## Li2CuGaF6 (space group Pnnm)
r2SCAN+D4 results
net spin moment: 0.0 μB/atom

## Ag₂Cu₄Ta₂TeSe₇ (space group Cm, no. 8)
r2SCAN+rVV10 results
net spin moment: 0.0 μB/atom

## FeV4S8 (space group F-43m)
r2SCAN meta-GGA results
net spin moment: 0.2 μB/atom

## ZnCo2Se4 (space group C2/m)
r2SCAN+rVV10 results
net spin moment: 0.0 μB/atom

## Al₃VO₆ (space group R3, no. 146)
r2SCAN+U results
net spin moment: 0.0 μB/atom

## Fe4Ga11Ge (space group P2/m)
r2SCAN meta-GGA results
net spin moment: 0.0 μB/atom

## Sr₆Ni₅O₁₅ (space group R32, no. 155)
r2SCAN+U results
remark: the magnetic order is undecided
net spin moment: 0.1 μB/atom

## Rb₂Ni₂Cr₃O₁₂ (space group P2₁3, no. 198)
r2SCAN+U results
remark: the magnetic order is undecided
net spin moment: 0.0 μB/atom

## ThRhPd₂ (space group Cmcm, no. 63)
r2SCAN+rVV10 results
net spin moment: 0.0 μB/atom

## Nb₅In₂Si (space group I4/mcm, no. 140)
r2SCAN meta-GGA results
net spin moment: 0.0 μB/atom

## Cs₂BeTiO₄ (space group F-43m, no. 216)
r2SCAN meta-GGA results
net spin moment: 0.0 μB/atom

## SrCuTeF (space group P4/nmm, no. 129)
r2SCAN+rVV10 results
net spin moment: 0.0 μB/atom

## Ba₂HfS₄ (space group I4/mmm, no. 139)
r2SCAN+rVV10 results
net spin moment: 0.0 μB/atom

## TaGeAs (space group P4/nmm, no. 129)
r2SCAN meta-GGA results
net spin moment: 0.0 μB/atom

## La3MgH4 (space group P4/mmm)
r2SCAN meta-GGA results
net spin moment: 0.0 μB/atom

## Ti₃Ag₇C₂ (space group P-3m1, no. 164)
r2SCAN meta-GGA results
net spin moment: 0.0 μB/atom

## In₂P₃N₇ (space group P-42₁m, no. 113)
r2SCAN meta-GGA results
net spin moment: 0.0 μB/atom

## Y4Se3S (space group Cmmm)
r2SCAN+rVV10 results
net spin moment: 0.0 μB/atom

## Al₃AsSe₃ (space group R3m, no. 160)
r2SCAN+rVV10 results
net spin moment: 0.0 μB/atom

## KIr3Te8 (space group P-1)
r2SCAN meta-GGA results
net spin moment: 0.0 μB/atom

## K₆NaAlGeO₇ (space group P2₁3, no. 198)
HSE06 hybrid DFT results
net spin moment: 0.0 μB/atom

## cubic WO₃
r2SCAN+U results
net spin moment: 0.0 μB/atom

## Cs2InGaTe4 (space group C2/c)
r2SCAN+rVV10 results
net spin moment: 0.0 μB/atom

## double perovskite Cs₂KBiF₆
r2SCAN+rVV10 results
net spin moment: 0.0 μB/atom

## Ra2TiSi2O8 (space group P4bm)
r2SCAN meta-GGA results
net spin moment: 0.0 μB/atom

## Au₂Cr₃Hf₄Si₃O₂₄ (space group P1, no. 1)
r2SCAN meta-GGA results
net spin moment: 0.0 μB/atom

## BeHfN₂ (space group R-3m, no. 166)
r2SCAN meta-GGA results
net spin moment: 0.0 μB/atom

## PbTa₂O₆ (space group Pnma, no. 62)
r2SCAN meta-GGA results
net spin moment: 0.0 μB/atom

## Li₃ScTi₄Co₂Ni₃Ge₅ (space group C2, no. 5)
r2SCAN+rVV10 results
net spin moment: 0.0 μB/atom

## KMo₃Te₃ (space group P6₃/m, no. 176)
r2SCAN+rVV10 results
net spin moment: 0.0 μB/atom

## MgAl₂Si₃O₁₀ (space group P-1, no. 2)
r2SCAN meta-GGA results
net spin moment: 0.0 μB/atom

## Pd₃TiO₈ (space group Pm, no. 6)
r2SCAN meta-GGA results
net spin moment: 0.0 μB/atom